Simulation summary

## amorphous In-Ga-Zn oxide (In:Ga:Zn = 3:1:2), In atom (bonded to 6 O; 3.90 Å from the defect) at an O vacancy (charge +2; the missing O was bonded to 2 In and 1 Zn; nearest metals Zn at 2.2 Å, In at 2.3 Å, In at 2.4 Å, Zn at 2.7 Å and In at 3.0 Å)
HSE06 on r2SCAN geometries results
remark: such values missed their lab check, which had only other elements; a learned potential made the glass; includes a lasting rearrangement of the glass
quadrupole coupling constant C_Q of ¹¹⁵In: -118 MHz

## Ge, As substitutional next to a Bi substitutional, at the measured lattice, charge 0, atom: As with 3 Ge at 2.44 Å, part of the defect
HSE06 ΔSCF on r2SCAN geometries results
remark: such values missed their lab check; one k-point can split like atoms by about 0.3 eV
As 3d XPS chemical shift vs. As on the Ge site (q = +1): -1.19 eV

## reaction cyclo[C(CH3)N(CH3)SiN(CH3)]* → SiN(C(CH3)(NCH3))(CH3)* on Ni/Si-terminated NiSi(010) (axes b < a < c)
harmonic transition-state theory on RPBE//rev-vdW-DF2 results
log10 of the rate constant of the forward reaction in s⁻¹ at 200 °C: 11.4
log10 of the rate constant of the forward reaction in s⁻¹ at 300 °C: 11.6
log10 of the rate constant of the forward reaction in s⁻¹ at 400 °C: 11.8
base-10 logarithm of the reverse reaction rate constant in s⁻¹ at 300 °C: 2.3

## a Si vacancy near the interface of Hf0.5Zr0.5O2/SiO2 on Si(001), 7.2 Å into the Si from interface 1, the upper (001) face of Si against SiO2, at a site bonded to 4 Si
TASK results
remark: one site in one model; the defect moves or rebonds away from this site; the same calculation in HSE06 missed its lab check
-1/-2 CTL with respect to the VBM of Si: 0.84 eV